{"compound": "Cu7SnS8", "space_group": "F-43m", "method": "r²SCAN", "mass per unit volume [g/cm3]": 4.67, "energy above the convex hull of competing phases [meV atom⁻¹]": 7, "cohesive energy Ec [eV/atom]": 3.74, "density of states at the Fermi level [per eV per atom]": 0.75}
{"compound": "Bi5Pt6O16", "space_group": "P1", "method": "a learned potential, on a structure that the potential relaxed and DFT didn't", "mean atomic volume of the structure optimised with a machine-learned potential and not with DFT [A^3/atom]": 13.04, "ΔEf with both energy and relaxation from an ML potential instead of DFT [eV/atom]": -0.786, "ML-potential decomposition energy (negative if stable, structure relaxed by the potential and not by DFT) [meV atom⁻¹]": 95}
{"compound": "LiHoMgWN4", "space_group": "Pna21", "method": "r²SCAN", "maximum electromechanical coupling coefficient k_t² [%]": 40.0, "maximum longitudinal piezoelectric coefficient d33 [pC/N]": 136.1, "largest e33 over all crystal orientations [C/m2]": 2.49, "maximum effective transverse piezoelectric coefficient e31,f [C/m2]": 3.36, "piezoelectric voltage coefficient g33 along the direction of its maximum [mV m/N]": 283.0, "max. harvester FoM e31,f²/ε [GPa]": 52.3}
{"compound": "Mg2TeSe", "space_group": "P3m1", "method": "r²SCAN+rVV10", "calculated EP at the smallest direct gap [eV]": 1.27}
{"compound": "WMoS4", "space_group": "Pmma", "system": "carriers: electrons", "method": "PBEsol, with HSE06's band energies", "n-type weighted mobility [cm²/Vs]": 60, "momentum relaxation time τm of electrons [fs]": 13, "n-type Seebeck coefficient magnitude predicted by that model for 10¹⁸ carriers/cm³ [μV K⁻¹]": 490, "electron density-of-states effective mass (HSE06) [mₑ]": 1.46}
{"compound": "Rb4Hf2(O2)F10", "space_group": "Pnnm", "method": "r²SCAN+rVV10", "shear modulus [GPa]": 22, "Young's modulus [GPa]": 57}
{"compound": "YOsSi3", "space_group": "I4mm", "method": "GGA-PBEsol", "formation energy [eV/atom]": -0.66}
{"compound": "MgZnSc6Ti8N16", "space_group": "P222", "method": "r²SCAN", "magnetic moment [μB per atom]": 0.00}
{"compound": "Cu3O2", "space_group": "Cmmm", "system": "temperature: 300", "method": "Boltzmann equation in r²SCAN+U", "mean fractional linewidth ⟨Γ/ω⟩ at T = 300 K from the r2SCAN+U phonon Boltzmann equation [%]": 2.49, "coherence fraction κC/κL at 300 K (r2SCAN+U, BTE) [%]": 1.26}
{"compound": "PtAu3H2", "space_group": "Cmcm", "method": "r²SCAN+D4", "energy above the convex hull of competing phases [meV atom⁻¹]": 12, "density of states at the Fermi level [per eV per atom]": 0.18}
{"compound": "GeW2O6", "space_group": "Pbcn", "method": "r²SCAN+U", "mass per unit volume [g/cm3]": 9.23, "energy above the convex hull of competing phases [meV atom⁻¹]": 43}
{"compound": "KNdTi2O6 (110)", "space_group": "Fm-3m", "method": "r²SCAN+rVV10", "remark": "4f levels left out", "ionisation energy [eV]": 6.42}
{"compound": "Sc5PS4", "space_group": "I4/m", "method": "r²SCAN", "magnetic moment [μB per atom]": 0.00}
{"compound": "Zr5BSb3", "space_group": "P63/mcm", "method": "GGA-PBEsol", "bulk elastic modulus [GPa]": 131}
{"compound": "Ta7Fe9Sb8", "space_group": "F-43m", "method": "r²SCAN", "formation energy [eV/atom]": -0.11}
{"compound": "Ga2Te5", "space_group": "C2/m", "method": "r²SCAN+rVV10", "formation energy [eV/atom]": -0.28}